[HSE06 on r2SCAN geometries] amorphous In-Ga oxide (In:Ga = 1:2), In atom (bonded to 5 O; 2.89 Å from the defect) at an O vacancy holding one H (charge -1; as H on metal; the missing O was bonded to 1 In and 2 Ga; nearest metals Ga at 1.7 Å, Ga at 1.9 Å, In at 2.2 Å, In at 3.2 Å and Ga at 3.5 Å) (remark: such values missed their lab check, which had only other elements; a learned potential made the glass; the structure isn't a minimum in HSE06; metals trap two of the electrons, and in HSE06 such forms are almost never as stable as charge +1): ¹¹⁵In quadrupolar coupling constant C_Q = -169 MHz
[r2SCAN with semicore states] amorphous In-Zn-O with In:Zn = 2:1, In atom (bonded to 4 O at 2.04 to 2.09 Å), no defects, quench #7 (remark: such values missed their lab check, which had only other elements; a learned potential made the glass): ¹¹⁵In quadrupolar coupling constant C_Q = 133 MHz
[HSE06 on r2SCAN geometries] amorphous In-Zn-O with In:Zn = 5:1, In atom (bonded to 6 O; 3.46 Å from the defect) at an O vacancy with one H 2.3 Å away (charge -1; as H on metal; the missing O was bonded to 1 In and 2 Zn; the metals nearest to the vacant site are Zn at 1.5 Å, Zn at 1.6 Å, In at 1.8 Å, In at 3.0 Å and In at 3.7 Å) (remark: such values missed their lab check, which had only other elements; a learned potential made the glass; it may ionize in a larger cell; metals trap two of the electrons, and in HSE06 such forms are almost never as stable as charge +1): ¹¹⁵In quadrupolar coupling constant C_Q = -289 MHz
[LAK on r2SCAN geometries] amorphous In-Ga oxide (In:Ga = 2:1), In atom (bonded to 5 O at 2.03 to 2.22 Å), defect-free, quenched sample 6 (remark: such values missed their lab check, which had only other elements; a learned potential made the glass): ¹¹⁵In quadrupolar coupling constant C_Q = -205 MHz